First-principles data

When unstrained LiCl (Fm-3m) is measured, the electronic permittivity is 2.7 (table mostly at 300 K). When unstrained LiCl (rocksalt, Fm-3m) is measured, the refractive index is 1.66 (single crystal). Calculations on rock-salt LiCl [Fm3̄m] ((110) in-plane biaxial strain of +1.5%) with r2SCAN yield a lowest zone-center optical phonon frequency (negative if imaginary) of 158.3 cm-1, a mean electronic dielectric constant ε_∞ of 2.799 and an orientationally averaged refractive index in the long-wavelength limit of 1.673.

Calculations on MgTiO₃ [I4/mcm] with rigid-ion Morse (force field) yield a lowest zone-center optical phonon frequency (negative if imaginary) of -224.1 cm-1.

Calculations on CsNa2CuTe2 [P4mm] with PET-MAD-S 1.6+D3(BJ) (machine-learned potential) yield a lowest zone-center optical phonon frequency (negative if imaginary) of -53.19 cm-1.

Calculations on GeSi₃O₈ [Immm] with PBEsol yield a lowest zone-center optical phonon frequency (negative if imaginary) of 198.7 cm-1.

With PBEsol, we obtain for In₂AsP [P4̄m2] ((001) in-plane biaxial strain of +2.4%) a lowest zone-center optical phonon frequency (negative if imaginary) of 58.19 cm-1.

Calculations on Si3Ge2Sn [P3m1] (-0.5% biaxial strain in the (0001) plane) with GFN1-xTB (tight binding) yield a lowest zone-center optical phonon frequency (negative if imaginary) of 37.22 cm-1.

With PBE, we obtain for TiTaNb₅Ru₇ [Amm2] a lowest zone-center optical phonon frequency (negative if imaginary) of -98.58 cm-1.

Calculations on BiInN₂ [P4/mmm] with PBEsol yield a lowest zone-center optical phonon frequency (negative if imaginary) of 72.94 cm-1.

With SevenNet-l3i5+D3(BJ) (machine-learned potential), we obtain for YTaIBr₇ [P1] a lowest zone-center optical phonon frequency (negative if imaginary) of 26.99 cm-1.

Calculations on hcp Y [P63/mmc] (+2.4% biaxial strain in the (0001) plane) with MEAM (force field) yield a lowest zone-center optical phonon frequency (negative if imaginary) of 100.2 cm-1.

With PBEsol, we obtain for CuSe [P4₂/mmc] a lowest zone-center optical phonon frequency (negative if imaginary) of 110.8 cm-1.

Calculations on LaBO3 [Pnma] (at 1.5 GPa) with PBEsol yield a lowest zone-center optical phonon frequency (negative if imaginary) of 103.4 cm-1.

With PET-OMat-S (machine-learned potential), we obtain for AgCrTe2 [R3m] a lowest zone-center optical phonon frequency (negative if imaginary) of 53.38 cm-1.

Calculations on PbSnSe₂ [Pmm2] with CHGNet 0.3.0 (machine-learned potential) (remark: doubtful) yield a lowest zone-center optical phonon frequency (negative if imaginary) of 19.97 cm-1.

With SevenNet-l3i5 (machine-learned potential), we obtain for MgHfInC [P6̄m2] a lowest zone-center optical phonon frequency (negative if imaginary) of 33.53 cm-1.

Calculations on rutile SnO₂ [P4₂/mnm] with PBE yield a lowest zone-center optical phonon frequency (negative if imaginary) of 110.5 cm-1.

With PET-OMat-S (machine-learned potential), we obtain for NbCrN₂ [P3m1] a lowest zone-center optical phonon frequency (negative if imaginary) of 127.1 cm-1.

Calculations on HfRe₂ [P6₃/mmc] with PBEsol yield a lowest zone-center optical phonon frequency (negative if imaginary) of 73.25 cm-1.

Calculations on GeSi₁₁ [Pmm2] with MACE-MPA-0 (machine-learned potential) yield a lowest zone-center optical phonon frequency (negative if imaginary) of 86.94 cm-1.

With PBE, we obtain for Pb₂HfTiO₆ [P4mm] a lowest zone-center optical phonon frequency (negative if imaginary) of 42.67 cm-1, a mean electronic dielectric constant ε_∞ of 6.268, an orientationally averaged refractive index in the long-wavelength limit of 2.504 and an optical anisotropy Δn (n_e − n_o) of -0.090.

With SevenNet-0 (machine-learned potential), we obtain for Mg₂InAl₃O₈ [Cm] a lowest zone-center optical phonon frequency (negative if imaginary) of 113.3 cm-1.

Calculations on LuYOsZn [F4̄3m] with PBEsol yield a lowest zone-center optical phonon frequency (negative if imaginary) of 96.41 cm-1.

Calculations on WC-type NbN [P-6m2] (+2% uniaxial strain along [1-100]) with PET-MAD-S 1.6 (machine-learned potential) yield a lowest zone-center optical phonon frequency (negative if imaginary) of 493.4 cm-1.

With SevenNet-l3i5 (machine-learned potential), we obtain for HfV₂Nb₂N₅ [I4mm] a lowest zone-center optical phonon frequency (negative if imaginary) of 62.01 cm-1.